Simulation summary

Within r2SCAN+rVV10, benzaldehyde adsorbed on bare TiN(100) (intact molecule, surface coverage 0.86 nm^-2) is found to have a Bader net charge on the adsorbed molecule or its fragments of -1.15 e and an adsorption-induced work function change of 0.57 eV.

Within rev-vdW-DF2, BH adsorbed on Mo(110) precovered with 8.0 O per nm² (1.12 nm² cell) is found to have a net adsorbate charge (Bader partitioning of the electron density) of -0.46 e, a work function change upon adsorption, ΔΦ of 0.20 eV and an ω_max of the adsorbate (harmonic) of 2514 cm^-1.

Within r2SCAN+rVV10, hexamethyldisiloxane adsorbed on α-cristobalite SiO2(101) with 4.9 single silanols per nm² (intact molecule, surface coverage 0.61 nm^-2) is found to have a Bader net charge on the adsorbed molecule or its fragments of 0.05 e and a vacuum level shift upon adsorption of -0.35 eV.

adsorbed cyclo-C(CH₂CH₃)CH₂CH₂CH₂CH₂ on the (111) surface of rhodium was studied in rev-vdW-DF2, where its net adsorbate charge (Bader partitioning of the electron density) equals -0.01 e, its change in work function due to adsorption of one adsorbate per 1.01 nm² equals -1.02 eV and its ω_max of the adsorbate (harmonic) equals 3015 cm^-1.

Within rev-vdW-DF2, adsorbed Ta(HCl)NCl on ε-TaN(101̄1) (N termination) (remark: some starts fell apart, so it may be short-lived) is found to have a net adsorbate charge (Bader partitioning of the electron density) of -0.24 e, a change in work function due to adsorption of one adsorbate per 1.12 nm² of -0.88 eV and an ω_max of the adsorbate (harmonic) of 2590 cm^-1.

Within rev-vdW-DF2, H adsorbed on the Al-terminated γ-TiAl(110) surface is found to have a net adsorbate charge (Bader partitioning of the electron density) of -0.81 e, a change in work function due to adsorption of one adsorbate per 1.37 nm² of -0.04 eV and an ω_max of the adsorbate (harmonic) of 1229 cm^-1.

Within r2SCAN+rVV10, the TiF₄ adsorption complex on Si₀.₅Ge₀.₅(100)-(2x1) at an hydrogen coverage of one atom per dimer atom (intact molecule, surface coverage 0.82 nm^-2) (remark: one random arrangement of the alloy) is found to have a Bader net charge on the adsorbed molecule or its fragments of -0.08 e and a vacuum level shift upon adsorption of 0.25 eV.

Ti(CH₃)₂Cl₂ surface species on an Al₃Ti(110) slab with aluminum termination was studied in rev-vdW-DF2, where its net adsorbate charge (Bader partitioning of the electron density) equals -1.72 e, its change in work function due to adsorption of one adsorbate per 1.4 nm² equals -0.07 eV and its ω_max of the adsorbate (harmonic) equals 2994 cm^-1.

Within rev-vdW-DF2, CH₂OH adsorbed on the Ru (0001) facet is found to have a net adsorbate charge (Bader partitioning of the electron density) of -0.26 e, a change in work function due to adsorption of one adsorbate per 1.02 nm² of -0.52 eV and an ω_max of the adsorbate (harmonic) of 3515 cm^-1.

WCl₆/Si(100)-(2×1)-Cl (one Cl bonded to each dimer atom) (intact molecule, surface coverage 0.85 nm^-2) was studied in r2SCAN+rVV10, where its Bader net charge on the adsorbed molecule or its fragments equals -0.01 e and its vacuum level shift upon adsorption equals 0.03 eV.

CH3CHCH adsorbed on Ni/Si-terminated NiSi(111) was studied in rev-vdW-DF2, where its net adsorbate charge (Bader partitioning of the electron density) equals -1.76 e, its change in work function due to adsorption of one adsorbate per 1.16 nm² equals -0.36 eV and its ω_max of the adsorbate (harmonic) equals 2997 cm^-1.

SiH3SiH2 adsorbed on Si-terminated C54-TiSi2(111) precovered with 8.8 Br per nm² (1.36 nm² cell) was studied in rev-vdW-DF2 (remark: the surface itself rearranges; the layer rearranges into a higher form than its reference, and a lower one may exist; an adsorbed state may be short-lived; the layer has a lower arrangement that the search missed; the search may have missed a lower arrangement of the layer; may include a further rebuilding of the surface; the layer is metastable), where its net adsorbate charge (Bader partitioning of the electron density) equals 0.09 e, its work function change upon adsorption, ΔΦ equals -0.14 eV and its ω_max of the adsorbate (harmonic) equals 2177 cm^-1.

H₂S on a-Si₃N₄ with 4.3 F and 4.3 NH per nm² (intact molecule, surface coverage 0.86 nm^-2) was studied in r2SCAN+rVV10 (remark: one small patch, and a learned potential made the glass; the surface is metastable, as it has a lower form), where its Bader net charge on the adsorbed molecule or its fragments equals 0.02 e and its vacuum level shift upon adsorption equals 0.18 eV.

Within rev-vdW-DF2, CH₃N(C)CH₂CNCH adsorbed on the Co (0001) facet is found to have a net adsorbate charge (Bader partitioning of the electron density) of -1.04 e, a change in work function due to adsorption of one adsorbate per 0.85 nm² of -1.12 eV and an ω_max of the adsorbate (harmonic) of 3033 cm^-1.

Me2S2 adsorbed on bare Cu(111) (coverage 1.14 per nm², intact) was studied in r2SCAN+rVV10 (remark: at best metastable, as a reacted form is lower in r2SCAN+rVV10), where its Bader net charge on the adsorbed molecule or its fragments equals 0.08 e and its adsorption-induced work function change equals -1.56 eV.

Within r2SCAN+rVV10, GaEt3 adsorbed on hydroxylated wurtzite ZnO(0001), with 5.6 bridging OH per nm² (intact molecule, surface coverage 0.92 nm^-2) (remark: the slab has an unscreened polarization field; at best metastable, as a reacted form is lower in r2SCAN+rVV10; a bond of the surface opens) is found to have a Bader net charge on the adsorbed molecule or its fragments of -0.11 e and a vacuum level shift upon adsorption of 1.43 eV.